## LuCuO₂ [R3̄m], (112̄0) surface plane, 3.4 Å thin film
AM05 results
ionization potential: 4.8 eV

## AgCuIn₂Se₄ [I4̄2m], (100) surface plane, 14.8 Å thin film
r2SCAN results
ionization potential: 5.7 eV

## Cd₄AsSe₂I [I4̄2m], (100) surface plane, 12.4 Å thin film
r2SCAN results
ionization potential: 5.3 eV

## CsRbO [R3m], (112̄0) surface plane, 8.2 Å thin film
MGGAC results
ionization potential: 1.8 eV

## GaSF [R3m], free-standing 2D crystal, 2L
r2SCAN results
remark: doubtful
ionization potential: 4.1 eV

## Rb2PBr5 [I4mm], (100) surface, 7.7 Å film
mBEEF results
ionization potential: 6.3 eV

## Hf₂ZrSe₄Te₂ [Cm], free-standing 2D crystal, 2L
HSE06+D3 results
ionization potential: 5.3 eV

## SnAt2 [P63mc], sheet, 1 layer
PBEsol results
ionization potential: 5.4 eV

## NaBaHgBi [F4̄3m], (110) surface plane, 14.1 Å thin film
mBEEF results
ionization potential: 3.6 eV

## MnPt₃O₈, neutral oxygen vacancy (VO) (next to 1 Mn and 2 Pt) in a sheet, supercell of 36 atoms
r2SCAN+rVV10 results
remark: not the ground state
ionization potential: 7.4 eV

## Al₂S₂Se [C2/m], free-standing 2D crystal, 1L
rVV10 results
remark: doubtful
ionization potential: 5.9 eV

## La₂CrO₆ [C2/c], (001) surface plane, 12.0 Å thin film
BEEF-vdW results
ionization potential: 5.4 eV